compound & case & method & remark & result \\
\hline
step CpTiCl3 + AlH$_3$ → CpTiCl2 + AlH$_3$Cl with all species adsorbed on the Al-terminated Al$_3$Ti(110) facet & - & r2SCAN+rVV10//rev-vdW-DF2 & this method puts whole depositions too far uphill; may include the slab's own magnetism & Δ$_r$E for separately adsorbed species -1.07 eV \\
amorphous Al$_2$O$_3$ surface with an OH density of 7.2 nm⁻² & reaction Mo(CO)6 → Mo(CO)5* + CO at a full inhibitor layer of iodoethane (bound by EtI + H* → C2H5* + HI; 4.5 per nm²), less one molecule per cell,, 1.11 nm² supercell & ωB97M-V//r2SCAN+rVV10 & not checked against measurements; one patch of a glass that a learned potential made; the slab has a lower form & ΔE$_{rxn}$ (separated reactants → adsorbed products) 0.33 eV \\
surface decomposition of AlH(CH$_3$)$_2$* to Al(CH$_3$)$_2$* + H* on the Al termination of RuAl(100) & - & RPBE//rev-vdW-DF2 & this method puts whole depositions too far uphill & Δ$_r$E for separately adsorbed species 0.76 eV \\
amorphous SnO2 & reaction Sn-O + HF → Sn-F + H-O of one molecule with one Sn-O bond, at one 2.05 Å bond picked for a low transition state, with the attacked Sn bonded to 5 O, and the leaving O to 3 Sn at angles of 106° and 126° to the bond & PBE0-D3(BJ) on r2SCAN+rVV10 geometries & the same calculation in r2SCAN+rVV10 missed its lab check on reaction energies; a learned potential made the glass; other bonds change too; the search is unsure in glasses with a metal; the molecule falls apart with no barrier; the attacked bond doesn't fully break & reaction energy ΔE referenced to the isolated molecule and the bare glass, negative if favorable -1.05 eV \\
Cu$_2$O(100) model of the Cu native oxide, with 5.6 bridging OH sites per nm² & reaction H2 → H* + H*, 1.43 nm² supercell & HSE06-D3(BJ)//r2SCAN+rVV10 & not checked against measurements & ΔE$_{rxn}$ (separated reactants → adsorbed products) 0.04 eV \\
H$_2$O_ad → OH_ad + H_ad on RhSi(011) (MnP-type, Si-terminated, axes b < a < c) & - & r2SCAN+rVV10//rev-vdW-DF2 & not checked against measurements & Δ$_r$E for separately adsorbed species -0.95 eV \\
TiI4* + AlCl3* ⟶ AlCl3I* + TiI3* step at the Al-terminated γ-TiAl (110) slab & - & rev-vdW-DF2 & this method puts whole depositions too far uphill; an adsorbed state has a lower form, perhaps behind a barrier & Δ$_r$E for separately adsorbed species -0.82 eV \\
clean Ru(0001) surface & reaction RuO4 → RuO3* + O* at a full inhibitor layer of hexanethiol (bound by HexSH → C6H13S* + ½ H2; 5.7 per nm²), 1.57 nm² supercell & optB88-vdW//r2SCAN+rVV10 & not checked against measurements; other bonds change too; the inhibitors move aside, over an unknown barrier & ΔE$_{rxn}$ (separated reactants → adsorbed products) -2.93 eV \\
the reaction MoO2(C2H5)Br* → MoO2(C2H4)Br* + H* on Mo(110) & - & optB88-vdW//rev-vdW-DF2 & this method puts whole depositions too far uphill & Δ$_r$E for separately adsorbed species -0.51 eV \\
otherwise uncovered (2×1) Si(001) with SB steps in the rebonded configuration & reaction H* + H* → H2(g) (recombinative desorption) at the two atoms of the upper terrace's last dimer (Si-H and Ge-H), 4.73 nm² surface cell & rev-vdW-DF2//r2SCAN+rVV10 & not checked against measurements; a structure isn't fully relaxed; its electronic state is in doubt; the steps were kept buckled, though a level form with spins is lower in some methods & reaction energy with products still adsorbed 1.41 eV \\
reaction Al(EtCp)(CH3)2* → Al(EtCp)(CH3)* + CH3* on Al/Ni-terminated NiAl(110) & - & RPBE//rev-vdW-DF2 & this method puts whole depositions too far uphill & Δ$_r$E for separately adsorbed species -0.38 eV \\
low-k organosilicate glass (SiCOH) with a 2:3 CH3:Si ratio (Si$_{27}$C$_{18}$O$_{45}$H$_{54}$ supercell) & reaction Si-O + HBr → Si-Br + H-O of one molecule with one Si-O bond, for a single site chosen for its low-energy product, bond length 1.64 Å, the Si under attack bound to 3 O and 1 C and the departing O to 2 Si at 134° to that bond & r2SCAN+rVV10 & this method missed its lab check on reaction energies; the glass is a bond-switching model & reaction energy ΔE referenced to the isolated molecule and the bare glass, negative if favorable -0.20 eV \\
surface reaction CH$_2$CH(ads) → C$_2$H$_2$(ads) + H(ads) on ScSi(010) with mixed Sc/Si termination (c < a < b) & - & RPBE//rev-vdW-DF2 & not checked against measurements; the program warned about an electronic state & Δ$_r$E for separately adsorbed species 0.36 eV \\
organosilicate glass (SiCOH) with CH2 as a quarter of its bridges (modelled as Si32C16O48H32) & reaction Si-O + NH3 → Si-NH2 + H-O of one molecule with one Si-O bond, at one 1.62 Å bond picked as typical, with the attacked Si bonded to 4 O, and the leaving O to 2 Si at an angle of 136° to the bond & r2SCAN+rVV10 & this method missed its lab check on reaction energies; the glass is a bond-switching model & reaction energy ΔE referenced to the isolated molecule and the bare glass, negative if favorable 1.18 eV \\
fragmentation of adsorbed SiH$_3$OH into SiH$_3$ and OH adspecies on Si-terminated Mo$_3$Si(110) & - & optB88-vdW//rev-vdW-DF2 & not checked against measurements & Δ$_r$E for separately adsorbed species 0.28 eV \\
*CH$_3$NC → *CH$_2$NC + *H over Ni(111) & - & rev-vdW-DF2 & not checked against measurements & Δ$_r$E for separately adsorbed species 0.39 eV \\